We ran scalar-relativistic CCSD(T) on an isolated pair of neutral Lu and Re atoms (lowest electronic state found, head-on collision, by centre-of-mass energy) (remark: not checked against measurements) and found that its distance of closest approach at 300 eV is 0.972 Å. When an isolated pair of neutral Lu and Ta atoms (lowest electronic state found, head-on collision, by centre-of-mass energy) is calculated with scalar-relativistic r2SCAN (remark: not checked against measurements), the distance of closest approach at 300 eV is 0.967 Å, the distance of closest approach at 1000 eV is 0.747 Å and the distance of closest approach at 3000 eV is 0.571 Å. We ran scalar-relativistic CCSD(T) on an isolated Sc⁰–Fe⁰ atom pair (lowest electronic state found, head-on collision, by centre-of-mass energy) (remark: not checked against measurements; less sure, as one determinant describes the pair poorly) and found that its distance of closest approach at 1 eV is 1.556 Å.